Calculations on MoK2BrCl6 [P1] with r2SCAN+U+rVV10 yield a magnetic moment of 0.1 μB per atom.